First-principles data

## NbC [P63/mmc], on the lattice of NbN
AM05 results
electronic density of states near the Fermi level (within about 0.2 eV): 0.528 states/eV per atom

## Re1 S1 Se1, sheet, constrained to the VSSe lattice
GGA-PBE results
electronic density of states near the Fermi level (within about 0.2 eV): 0.362 states/eV per atom

## C2 Hf3 [R3m, no. 160]
GGA-PBE results
electronic density of states near the Fermi level (within about 0.2 eV): 0.452 states/eV per atom

## LaLi [Pm-3m]
LDA results
electronic density of states near the Fermi level (within about 0.2 eV): 1.469 states/eV per atom
average band velocity magnitude at EF: 3.928 10⁵ m/s